Calculated properties

Within PET-MAD-S 1.6 (machine-learned potential), Al3InN4 in P-43m is found to have an energy of mixing ΔE_mix (reference states: AlN and InN, both in space group F-43m) of 54.01 meV atom⁻¹.